compound  symmetry  case  method  remark  result
RhSi  Pnma  free-standing 0.75 nm diameter [010] nanowire, 10 atoms per repeat, as Rh5Si5, 300 K, current along the wire  DFT (r2SCAN)  not checked against measurements; magnetic here, unlike the bulk, perhaps spuriously; functionals differ widely on its moments; its moments gain little, and may vanish with more k-points  ballistic conductance 2.72 G₀; ballistic conductance per cross-sectional area 0.476 ×10¹⁵ S/m²; ratio to the bulk's ballistic conductance per area 1.26; ratio to the bulk's conductivity (at the same constant relaxation time) 0.915; share of the ballistic conductance in the majority spin channel 46 %
hydroxylated m-ZrO2(-111) surface (4.5 bridging OH/nm²)  -  reaction MoOF4 → MoOF3* + F*, supercell area of 1.33 nm²  rev-vdW-DF2//r2SCAN+rVV10  r2SCAN+rVV10 missed its lab check on barriers; includes a rearrangement of the surface  activation barrier (from the adsorbed state) 1.26 eV
3C-SiC  -  V_C-H_i pair, 3C polytype, charge 0, spin 1/2, about C2v symmetry, nucleus: C with 4 Si at 1.89 Å, 1.89 Å from the atom with the most spin, mean of 2 alike  PBEsol on HSE06 geometries  another electronic state than HSE06's  isotropic ¹³C hyperfine coupling a 21.1 MHz; axial ¹³C hyperfine coupling b (A∥ = a + 2b) 0.01 MHz; net spin on the atom (in its Voronoi cell) 0.005 electrons
wurtzite GaN  -  H_i-N_i pair, global-minimum configuration found for each charge state  hybrid DFT (HSE06)  not checked against measurements  transition level above valence band (+1/0) 1.71 eV; pressure coefficient of the transition level's height above the valence band (+1/0) -4 meV/GPa; pressure coefficient of the transition level's depth below the conduction band (+1/0) 42 meV/GPa
hexagonal AlN  P63mc  undissociated basal screw dislocation, Burgers vector 1/3⟨11-20⟩, line along ⟨11-20⟩, core structure: glide set, reconstructed with a double period, dipole array with cores 15 Å apart  dielectric-dependent r2SCAN hybrid on r2SCAN geometries  the same calculation in HSE06 missed its lab check  highest filled level above the bulk valence band (with a bulk gap of 6.64 eV) 2.18 eV; lowest empty level above the bulk valence band (with a bulk gap of 6.64 eV) 6.09 eV
EtOH adsorbed on α-cristobalite SiO2(101) with 4.9 single silanols per nm²  -  coverage 0.61 × 10¹⁴ cm⁻², molecular state  HSE06-D3//r2SCAN+rVV10  the same calculation in r2SCAN+rVV10 missed its lab check  adsorption energy (negative if bound) -0.84 eV
product complex of the gas-phase protolysis Rh(CH2CHCHCH2)Cp + N2H4 → Rh(CH2CHCHCH2)(NH2NH) + CpH  -  multiplicity = 1  ωB97M-V//ωB97X-D3(BJ)  not checked against measurements  enthalpy at 298 K relative to the separated reactants 95.2 kJ/mol
cyclo[CH(CH3)CH2CH2CH2CH2]* → cyclo[C(CH3)CH2CH2CH2CH2]* + H* on Rh(111)  -  -  rev-vdW-DF2  -  C-H distance in the transition state (breaking bond) 1.56 Å; magnitude of the transition state's imaginary frequency (rigid slab) 874 cm-1; net Bader charge on the adsorbate in the transition state 0.02 e; zero-point correction to the forward barrier -0.15 eV
InGaZnO4 quenched into the amorphous state at 3 K ps⁻¹  -  Zn atom (bonded to 4 O; 3.95 Å from the defect) at an O vacancy holding one H (charge +1; as H on metal; the missing O was bonded to 2 In, 1 Ga and 1 Zn; nearest metals Ga at 1.6 Å, Zn at 2.0 Å, In at 2.2 Å, In at 2.6 Å and Zn at 3.3 Å)  DFT (r2SCAN)  such values missed their lab check; a learned potential made the glass  quadrupole coupling C_Q of ⁶⁷Zn -18.0 MHz; field-gradient asymmetry η 0.31
gas-phase ion-pair formation e⁻ + SnCl4(NHMe2) → SnCl4⁻ + HNMe2⁺ + e⁻  -  -  ωB97M-V//ωB97X-D3(BJ)  not checked against measurements  thermochemical threshold energy at 0 K 6.60 eV
gaseous AlMeCl2⁻  -  doublet, anion of: dichloro(methyl)aluminium  ωB97X-D3(BJ)  -  Hirshfeld charge on the Al atom 0.09 e; Hirshfeld charge on the methyl ligand -0.33 e; Hirshfeld charge on each Cl atom -0.38 e; Hirshfeld spin population on the Al atom 0.76; Hirshfeld spin population on the methyl ligand 0.11; Hirshfeld spin population on each Cl atom 0.07
Rh(C2H5)(PF3)2(ads) → Rh(PF3)2(ads) + C2H5(ads) on mixed-terminated (Al/Rh) RhAl(110)  -  -  rev-vdW-DF2  -  Rh-C distance in the transition state (breaking bond) 2.40 Å; magnitude of the transition state's imaginary frequency (rigid slab) 145 cm-1; net Bader charge on the adsorbate in the transition state -1.28 e; zero-point correction to the forward barrier -0.06 eV
dipolar dissociation (DD) channel e⁻ + InClBr2 → Br⁻ + [InClBr]⁺ + e⁻ (gas phase)  -  -  PBE0-D3(BJ)//ωB97X-D3(BJ)  not checked against measurements  thermochemical threshold energy at 0 K 7.84 eV
a-In–Ga–Zn–O with cation ratio In:Ga:Zn = 1:3:2  -  Ga atom (bonded to 4 O at 1.80 to 1.88 Å) (the higher in coupling of 2 such), defect-free, melt-quenched sample 4  HSE06 on r2SCAN geometries  such values missed their lab check; a learned potential made the glass  quadrupole coupling C_Q of ⁷¹Ga 17.1 MHz
MnP-type IrSi  Pnma  DFT-r2SCAN optimised structure, b0 < a0 < c0  hybrid DFT (HSE06)  the lattice has imaginary phonons at 295 K in one or more functionals  product ρλ of resistivity and mean free path (constant mean free path, along a) 84.8 ×10⁻¹⁶ Ω m²; product ρλ of resistivity and mean free path (constant mean free path, along b) 8.36 ×10⁻¹⁶ Ω m²; product ρλ of resistivity and mean free path (constant mean free path, along c) 26.7 ×10⁻¹⁶ Ω m²; product ρλ of resistivity and mean free path (constant mean free path, from the conductivity's mean over directions) 17.8 ×10⁻¹⁶ Ω m²
tetragonal (P42/nmc) ZrO2 with Sc on 18.8% of the cation sites and compensating vacancies on 4.69% of the O sites  -  stress-free, one quasi-random Zr26Sc6O61 cell  r2SCAN+rVV10  -  volume per cation site 32.86 Å³
monoclinic HfO2(001) between Ti3AlC(001) electrodes  -  model's 3 Al atoms bonded to eight Ti and one O in the electrode in a stack  PBEsol on r2SCAN geometries  atoms' shifts narrowly missed their lab check; one small model of the interface; the stack's own moments are left out; the frozen core made Al's shifts 12% off in test molecules  mean initial-state Al 2p binding-energy shift (relative to the mean line inside the electrode) 0.64 eV; lowest initial-state Al 2p binding-energy shift (relative to the mean line inside the electrode) 0.40 eV; highest initial-state Al 2p binding-energy shift (relative to the mean line inside the electrode) 0.77 eV
indium cluster (n = 6) on a bare alpha-phase Al2O3(0001) substrate  -  not reacted with the substrate  HSE06+D3(BJ)//r2SCAN+rVV10  the same calculation in r2SCAN+rVV10 missed its lab check; the flat form isn't level  energy of the heaped or upright form less the flat-lying form 0.09 eV
Si(111):H with one H on every top-layer Si atom, plus 5.2 adsorbed H per nm²  -  removal of one surface atom as SiH2(g), cell area 1.15 nm²  HSE06//r2SCAN+rVV10  not checked against measurements; a rebuilt layer, which a real surface needn't reach; an upper bound  removal energy (at the easiest site found, with any ligands taken from the surface) 2.74 eV
bare TiN(100)  -  reaction MoOCl4 → MoOCl3* + Cl* at a full inhibitor layer of butylphosphonic acid (bound by BuPO3H2 → PC4H10O3* + ½ H2; 5.6 per nm²), 1.78 nm² cell, gas at 10 Pa  transition-state theory on optB88-vdW//r2SCAN+rVV10  not checked against measurements; a surface atom is drawn up, over an unknown barrier; each molecule is taken to wait as the bound ion; from a constrained structure, not a true saddle; its electronic state is in doubt; the adsorbed precursor is ionized, so this holds only at about one per cell; with estimated vibrations  Arrhenius activation energy of the reaction from the adsorbed state (400 °C) 6.21 eV; log10 of the rate constant of the reaction from the adsorbed state in s⁻¹ (400 °C) -35.6
clean Ru(0001)  -  (1,3-cyclohexadiene)(p-cymene)ruthenium adsorbed on a full inhibitor layer of bis(dimethylamino)dimethylsilane (bound by SiMe2(NMe2)2 → SiC6H17N2* + ½ H2; 1.9 per nm²), supercell area of 1.57 nm²  r2SCAN+rVV10  -  shortest distance from the molecule's H to an inhibitor's N 2.56 Å; height of the precursor's Ru above the undisturbed layer's top heavy atom 1.9 Å; net Bader charge of the adsorbed molecule 0.00 e
B-Ta2O5  C2/c  point defect Sc_Ta  r2SCAN with HSE06 band edges  a charge may not be stable; such peaks were too low in GaN  emission peak if radiative (electron capture at charge -1) 2.25 eV
N on O's site near the interface of amorphous HfO2 on amorphous InGa3Zn2O8  -  6.4 Å into the amorphous InGa3Zn2O8 from interface 1  TASK  one site in one model; shallow levels aren't counted  stable charge with the Fermi level at the VBM of amorphous InGa3Zn2O8 1 e; stable charge with the Fermi level at the CBM of amorphous InGa3Zn2O8 -1 e
Pbcn HfO2 (101) slab in vacuum (3 cation layers)  -  orientation given in the axes of a 4.9 × 5.7 × 5.2 Å cell, both faces clean  r2SCAN on r2SCAN+rVV10 geometries  not checked against measurements; the film left that phase as it relaxed, and what it became depends on the search  excess energy per surface area (mean of both faces, relative to the crystal) 1.388 J/m²; energy relative to the bulk monoclinic (P21/c) phase 1271.0 meV per cation; magnitude of the difference between its faces' vacuum levels 0.00 eV
polar orthorhombic (space group No. 29) ZrO2 co-substituted with Al (6.25% of cation sites) and Sc (6.25% of cation sites) plus compensating O-site vacancies (3.12% of O sites)  -  stress-free, Zr28Al2Sc2O62 SQS supercell, one configuration  DFT (r2SCAN)  not checked against measurements; the polar phase is strongly distorted; a more distorted form of the stress-free polar phase is lower  mean optical permittivity 4.84
conversion of adsorbed Cp to adsorbed CHCHCHCHCH on Co(0001)  -  -  harmonic transition-state theory on r2SCAN+rVV10//rev-vdW-DF2  the same calculation in rev-vdW-DF2 missed its lab check on barriers  log10 of the forward rate constant in s⁻¹ (200 °C) 3.3; log10 of the forward rate constant in s⁻¹ (300 °C) 4.9; log10 of the forward rate constant in s⁻¹ (400 °C) 6.0; log10 of the backward rate constant in s⁻¹ (300 °C) 6.0
HN(CH3)2 on Al/Sc-terminated Al3Sc(111)  -  -  optB88-vdW//rev-vdW-DF2  the same calculation in rev-vdW-DF2 missed its lab check on binding energies  harmonic free energy of adsorption at 10 Pa (200 °C) 0.07 eV; harmonic free energy of adsorption at 10 Pa (300 °C) 0.31 eV; harmonic free energy of adsorption at 10 Pa (400 °C) 0.55 eV
aqueous [FeF4(H2O)2]⁻  -  octahedral, sextet  B3LYP-D4/C-PCM with 12 explicit outer waters  -  mean bond length from Fe to F 1.936 Å; mean bond length from Fe to water 2.112 Å; number of hydrogen bonds donated to the outer waters 4; number of hydrogen bonds accepted from the outer waters 6
180° DW on (21-30) in wurtzite-type InN  -  IDB* structure, kink-kink separation 2.5 cells, kink-mediated wall motion using the existing kinks  HSE06 on r2SCAN+rVV10 geometries  not checked against measurements; small changes of the gap are unreliable  computed band gap (of a single domain, on the supercell's k-mesh) 0.72 eV; computed band gap (with the walls, on the supercell's k-mesh) 0.75 eV; valence band edge relative to a single domain's 0.00 eV; conduction band edge relative to a single domain's 0.03 eV
orthorhombic NiSi  Pnma  Y dissolved, chemical potentials bounded by the elemental phases or spontaneous vacancy formation, competing compounds not considered  DFT (r2SCAN)  this method missed its lab check; this route is in doubt  equilibrium activation energy of diffusion by Ni vacancies, from its most stable site (Ni-rich) 5.84 eV; equilibrium activation energy of diffusion by Ni vacancies, from its most stable site (Si-rich) 3.00 eV
a regular O atom near the interface of amorphous Al2O3 on amorphous InGa3Zn2O8  -  0.7 Å into the amorphous Al2O3 from interface 1, total charge +1, reaction: O-H → H on another O, sought towards the channel's middle  r2SCAN + transition-state theory with a kT/h prefactor  one path at one site in one model; the reactants have a lower arrangement; not checked against measurements  log10 of the zero-point-corrected forward rate per second (at 125 °C) 10.5; log10 of the zero-point-corrected forward rate per second (at 400 °C) 11.7
aqueous conversion of [Cu(C5H7O2)(H2O)] (distorted T-shaped, singlet, ligand bound by 2 carbonyl O) to [Cu(C5H7O2)(H2O)2] (T-shaped, singlet, ligand bound by 1 C)  -  balanced by liquid water; ligand, in any protonation state: acetylacetonate  PBE0-D3(BJ)/SMD//B3LYP-D4 with no outer waters  not checked against measurements  standard Gibbs energy change at 25 °C 21.0 kJ/mol